Simulation summary

formula & case & theory & remark & lowest principal value of the force dipole tensor at defect charge q = -2, Fermi level at the top of the valence band (positive when it dilates the crystal) [eV] & elastic dipole P_mid (intermediate eigenvalue, positive for outward expansion of the crystal), charge -2, EF = VBM [eV] & largest eigenvalue of the defect force-dipole tensor at charge -2, with the Fermi level at the valence band edge (positive when the defect expands the lattice) [eV] \\
\hline
C-type Y2O3 & complex formed by a vacant yttrium site and substitutional germanium on the yttrium site, lowest-energy structure on the migration pathway & r²SCAN & a rival form or path lies close; not checked against measurements & -7.6 & -3.7 & -0.1 \\